compound	space group	system	functional	result
In4Ga3As6Sb	R3m	-	DFT-PBEsol	formation energy -0.19 eV per atom
Rb2MgCdF6 (rubidium magnesium cadmium fluoride)	#225	biaxially strained by +2% in the (001) plane, cell otherwise fixed	DFT-HSE06	electron effective mass 0.53 m0
C2H12F6N6Ti	#12	-	GW (G0W0@r2SCAN)	theoretical band gap 7.07 eV
Fe5Pt4Ni intermetallic	#47	+3.6% (001) biaxial strain	DFT-PBEsol	first-shell Ni bond distance (max.) 2.759 Å; εzz (z normal to the (001) plane) -1.843 %
Al4B2N2As3P	#1	at 10 GPa	DFT-r2SCAN	optical absorption threshold at 10 per micron 2.841 eV; reflectance (589 nm) 28.17 %; refractive index at 589 nm 3.260; extinction coefficient at 589 nm 0.088; refractive index at 193 nm 2.481; extinction coefficient at 193 nm 2.623
Y2Cu2Cd intermetallic	#71	-	PET-OMat-S (machine-learned potential)	V/N 21.1 Å^3/atom
C8H8BrNO2	P21	-	r2SCAN+D3(BJ)	electron effective mass 4.14 m0
Fe5Pt4Mn	P4/mmm	-	MACE-MPA-0 (machine-learned potential)	formation energy -0.16 eV per atom
MoNi4 intermetallic	#166	cell parameters taken from MoPd4	DFT-r2SCAN	bulk modulus B0 31 GPa
LaCoSbS	R-3m	-	DFT-PBEsol	V/N 23.5 Å^3/atom
CaMgV2O7 (calcium magnesium vanadium oxide)	#5	-	r2SCANh	theoretical band gap 4.46 eV
PdO2F5	P1	-	rMS-RPBEl	reflectance (589 nm) 17.28 %; refractive index at 589 nm 1.936; extinction coefficient at 589 nm 0.862; refractive index at 193 nm 0.326; extinction coefficient at 193 nm 1.564
Ni4In3Sn3 intermetallic	#156	-	PET-OMat-S (machine-learned potential)	minimum optical phonon frequency ω_min at the Γ point (imaginary modes negative) 59.45 cm-1
SrPdSn2 intermetallic	#63	-	HSEsol	bulk modulus B0 67 GPa
SO3	#167	-	DFT-PBEsol	elastic constant C44 287.2 GPa; νH 0.087; polycrystalline longitudinal sound velocity 10.42 km s⁻¹; transverse acoustic velocity vT in polycrystalline form 7.008 km s⁻¹; Debye temperature from elastic wave velocities 1150 K
Mg2Cd3S3Se2	#44	-	TASK	theoretical band gap 2.94 eV